Calculations on chromium substituting for zirconium (CrZr) in zirconium carbide [Fm-3m] (rich limits set by the pure elements or spontaneous vacancies, ignoring other compounds) with r2SCAN (remark: not checked against measurements) yield a solution energy (Zr-rich, Cr from bulk Cr) of 2.59 eV and a solution energy (C-rich, Cr from bulk Cr) of 1.44 eV.
With ωB97X-D3(BJ), we obtain for the vapor-phase protonolysis of Al(N(CH<sub>3</sub>)<sub>2</sub>)3 with PH<sub>3</sub>, yielding Al(N(CH<sub>3</sub>)<sub>2</sub>)2(PH<sub>2</sub>) + HN(CH<sub>3</sub>)<sub>2</sub> a reaction entropy at 298 K and 1 bar of 43.2 J/(mol K) and a zero-point contribution to the reaction enthalpy of 9.6 kJ/mol.
With LAK on r2SCAN geometries, we obtain for an O atom (bonded to 2 In and 2 Zn; 2.91 Å from the defect) at interstitial H (charge -1; as a hydroxyl; nearest metals Zn at 2.2 Å, Zn at 2.2 Å, Zn at 2.6 Å, In at 2.7 Å and In at 2.9 Å) in amorphous oxide of In and Zn in the atomic ratio 1:2 (remark: such values missed their lab check; a learned potential made the glass; it may ionize in a larger cell; metals trap two of the electrons, and in HSE06 such forms are almost never as stable as charge +1) a quadrupole coupling C_Q of ¹⁷O of -1.77 MHz.
With ωB97M-V//ωB97X-D3(BJ), we obtain for the gas-phase dissociative ionization e⁻ + CrCp(CO)(NO) → Cr(CO)(NO) + Cp⁺ + 2 e⁻ (remark: not checked against measurements; spin-contaminated) a thermochemical threshold energy at 0 K of 11.94 eV.
With HSE06, we obtain for a Si atom (bonded to 4 Si at 2.36 to 2.39 Å; 2.7 Å from the defect's centre; 4.8 Å into the Si from the interface) at interstitial H (charge -1; 7.4 Å into the Si from the interface) in a stack of Si<sub>4</sub>O<sub>5</sub>N<sub>2</sub>/Si(001) interface (remark: one small model of the interface) an intrinsic-atomic-orbital (IAO) charge of Si (ground state) of -0.03 e.
Calculations on one impact of a neutral 15 eV Ar atom on bare (0001) surface of β-Si<sub>3</sub>N<sub>4</sub> in a reconstructed form (incident along the normal, on a line that passes 1.78 Å from N 0.8 Å below the top and 0.46 Å from Si 1.9 Å below the top, slab at 0 K, at the moment of the greatest force on the projectile) with r2SCAN molecular dynamics (remark: one trajectory, not a mean) yield a force on the projectile of 21.1 eV/Å, a distance from the projectile to the nearest Si atom of 1.74 Å, a depth of the projectile (below the host's highest atom, negative above it) of 0.39 Å and a kinetic energy of the projectile of 3.26 eV.
Calculations on XeF<sub>2</sub> on an otherwise clean Cu(100) surface (coverage 0.99 per nm², reacted: split into Xe (on Cu) and 2 × F (on Cu), 2 Xe-F bonds opened) with r2SCAN+rVV10 (remark: this method missed its lab check) yield a reactive adsorption energy from the gas (negative if exothermic) of -5.55 eV.
Calculations on Cl diffusion along the coincidence interface of Cu(111) with N-terminated wurtzite AlN(000-1) (matched at 13:9 surface cells, rotated by 13.9°, AlN strained by -2.2% and -2.2%) with r2SCAN (remark: this method missed its lab check; an idealized interface; the cell's two interfaces act on each other across the thin layer) yield an energy of the substitutional Cl above the most stable state of Cl there of 0.11 eV, an energy of the pair of substitutional Cl and a vacancy on Cu sites above the most stable state of Cl there of 0.41 eV and an energy of the Cl interstitial or interstitialcy above the most stable state of Cl there of 0.00 eV.